## CuCd$_{2}$GaTe$_{2}$S$_{2}$ (C2, #5)
HSE06 results
hole conductivity effective mass (directional harmonic mean): 0.385 mₑ
ΔH$_{mix}$ relative to CuCd$_{2}$GaTe$_{4}$ (I-42m) and CuCd$_{2}$GaS$_{4}$ (I-42m): 28.91 meV/atom

## TiNbWN$_{3}$ (P3m1, #156), neutral nitrogen vacancy (next to 3 Nb and 3 W), 24-atom supercell, referenced to the pure elements
r2SCAN results
ΔE$_{f}$: 3.94 eV

## ZrNiGe (P4/nmm, #129), (100) facet, 13.3 Å thick film
r²SCAN+rVV10 results
density of states N(E) averaged over approximately E$_{F}$ ± 0.2 eV: 0.679 states/eV per atom

## Rb$_{2}$LaBiSe$_{4}$ (P2/m, #10), neutral rubidium-on-lanthanum antisite defect, 32-atom supercell
DD-r²SCANH results
calculated electronic gap between occupied and empty levels: 0.000 eV
maximum spin magnetic moment on a single atom: 0.169 Bohr magnetons

## Sn$_{4}$Ge$_{3}$ (P1, #1)
vdW-DF2 results
density of states N(E) averaged over approximately E$_{F}$ ± 0.4 eV: 0.126 states/eV per atom

## Sr$_{2}$Au$_{3}$AgGa$_{4}$ (C222, #21), copper atom occupying a gold lattice site (5-fold site), 1 out of 9
vdW-DF2 results
substitutional energy: 0.71 eV

## Co$_{2}$Pt$_{2}$Cu (Imm2, #44), (110) facet, 8.5 Å thick film
HISS results
remark: doubtful: the run may have ended in a false, metastable or unconverged electronic or spin state
net magnetization: 0.96 μB/atom

## Fe2PtB2 (P4/mbm)
r2SCAN results
elastic stiffness constant C$_{13}$: 164.7 GPa
elastic stiffness constant C$_{33}$: 229.2 GPa
elastic stiffness constant C$_{44}$: 119.8 GPa
maximum spin magnetic moment on a single atom: 2.726 Bohr magnetons
Hill-averaged Poisson ratio: 0.297
longitudinal sound speed in the polycrystalline material: 5.734 km/s

## BaMoSbO6 (P312)
r2SCAN results
density of states N(E) averaged over approximately E$_{F}$ ± 0.4 eV: 0.258 states/eV per atom

## RhGeO4 (Cmmm)
PBEsol results
bulk modulus B$_{0}$: 247 GPa

## Sc$_{4}$InGaN$_{2}$ (P-6m2, #187), sulfur atom occupying a nitrogen lattice site, 1 out of 8
r2SCAN results
substitutional energy: 0.71 eV

## K$_{2}$MnI$_{5}$ (I4mm, #107), (100) facet, 12.5 Å thick film
r2SCAN results
surface energy σ: 0.08 J m⁻²

## NiTa2O6 (P42/mnm), Cu substituting for Ni, 1 in 4
PBEsol+U results
total spin magnetic moment of the cell: 7 Bohr magnetons
maximum spin magnetic moment on a single atom: 1.767 Bohr magnetons

## Na$_{2}$PdCl$_{6}$, atomically thin sheet
TPSS results
ionization potential (IP): 7.92 eV

## Cd$_{3}$ZnSe$_{2}$Te$_{2}$ (Amm2, #38), neutral zinc vacancy, 32-atom supercell, referenced to the pure elements
r²SCAN+D3(BJ) results
remark: doubtful: it includes the strain energy of another functional's geometry
ΔE$_{f}$: 2.85 eV

## zinc-blende ZnO, iron atom occupying a zinc lattice site, 1 out of 16
r2SCAN results
remark: doubtful: the moment doesn't fit the electron count, so bands are partly filled on this k-mesh
total spin magnetic moment of the cell: 4.441 Bohr magnetons
maximum spin magnetic moment on a single atom: 3.636 Bohr magnetons

## Pd$_{3}$Se$_{2}$ (R32, #155), neutral palladium-on-selenium antisite defect, 45-atom cell, Pd-rich growth conditions
r2SCAN results
ΔE$_{f}$: 1.88 eV

## Ti$_{2}$Nb$_{3}$N$_{5}$ (C2/m, #12), (010) facet, 8.6 Å thick film
HSEsol results
calculated electronic band gap: 0.00 eV

## NaBa$_{3}$Ru$_{2}$O$_{9}$ (P-3m1, #164), neutral sodium self-interstitial, 30-atom supercell
r2SCAN results
density of states N(E) averaged over approximately E$_{F}$ ± 0.4 eV: 0.580 states/eV per atom

## CoPt$_{2}$Cu (I4/mmm, #139), (100) facet, 5.7 Å thick film
EAM (force field) results
surface energy σ: 2.52 J m⁻²

## NiIn$_{2}$ (Fddd, #70), (010) facet, 7.0 Å thick film
r²SCAN+rVV10 results
calculated electronic band gap: 0.00 eV

## HfZrGe$_{2}$ (R-3m, #166), neutral hafnium-on-zirconium antisite defect, 28-atom supercell, referenced to the pure elements
r2SCAN results
ΔE$_{f}$: 0.35 eV

## Rh2Ag3AuZn6 (I4mm)
PBEsol results
bulk modulus B$_{0}$: 137 GPa

## Ti$_{3}$Ni$_{2}$ (P4/mmm, #123)
HSE06 results
calculated electronic band gap: 0.00 eV